Computed values

| Formula | Space group | Method | Remark | Formation enthalpy [eV atom⁻¹] |
|---|---|---|---|---|
| InBSb2 | Pmma | WC | doubtful: it includes the strain energy of another functional's geometry | 0.51 |